Calculated properties

Hf2ZrS3Se3 (P31m), sheet, 1 layer by HSEsol+SOC -> computed band gap 1.29 eV
Fe2Co3Pd3 (P3m1) by DFT (r2SCAN) -> computed band gap 0.00 eV